Calculated properties

| compound | space group | system | theory | remark | result | experiment |
|---|---|---|---|---|---|---|
| In4BP5 | R3m | - | r²SCAN+D3(BJ)-ATM | - | N(E) within ~0.2 eV of EF 0.028 states/eV per atom | - |
| Sc4AsTe3 | No. 65 | on the lattice of La4AsTe3 | HSE06 | - | N(E) within ~0.2 eV of EF 0.493 states/eV per atom | - |
| Ti3Au2Ga | P4/mmm | - | SG4 | - | N(E) within ~0.2 eV of EF 1.036 states/eV per atom | - |
| BaAuGe | P-6m2 | - | PBEsol | - | N(E) within ~0.2 eV of EF 0.843 states/eV per atom; mean Fermi speed 3.535 10⁵ m/s | - |
| Mo6B3C | No. 38 | -1% biaxial strain in the (001) plane | PBEsol | - | N(E) within ~0.2 eV of EF 0.499 states/eV per atom; ΔE vs. the undeformed cell 2.839 meV/atom; ⟨σ∥⟩ (tension positive) -4.080 GPa | - |
| molybdenum silicide Mo3Si2 | No. 127 | on the lattice of Nb3Si2 | rMS-RPBEl | doubtful: the average over energy may be far from the value at the Fermi level itself, and can even change the other way | N(E) within ~0.2 eV of EF 0.672 states/eV per atom | - |
| intermetallic MnCo2Sn | No. 225 | +1.12% shear strain between [110] and [001] | r²SCAN | - | N(E) within ~0.2 eV of EF 0.434 states/eV per atom; mean Fermi speed 4.848 10⁵ m/s; spin polarization around the Fermi energy 17.70 %; highest spin magnetic moment among all atomic sites 3.463 Bohr magnetons; ΔE vs. the undeformed cell 0.615 meV/atom; shearing stress (τ) 1.362 GPa | unstrained MnCo2Sn (L2_1, Fm-3m): ordered moment = 3.6 μB (for Mn) |
| intermetallic Zr4NiGa | No. 97 | - | HSE06 | - | N(E) within ~0.2 eV of EF 0.833 states/eV per atom | - |
| intermetallic Y2ScIn2 | No. 71 | - | PBEsol+SOC | - | N(E) within ~0.2 eV of EF 1.118 states/eV per atom | - |
| intermetallic ZrPtGa | No. 194 | +1.5% uniaxial strain along [11-20], other dimensions held | r²SCAN | - | N(E) within ~0.2 eV of EF 0.553 states/eV per atom; ΔE vs. the undeformed cell 3.599 meV/atom; longitudinal stress in uniaxial tension (+) or compression (−) 4.352 GPa | - |
| strontium zinc copper germanide SrZnCuGe2 | No. 119 | - | optB88-vdW | - | N(E) within ~0.2 eV of EF 0.243 states/eV per atom | - |
| yttrium scandium copper silicide Y3Sc3CuSi2 | No. 189 | - | WC | doubtful: the average over energy may be far from the value at the Fermi level itself, and can even change the other way | N(E) within ~0.2 eV of EF 1.558 states/eV per atom | - |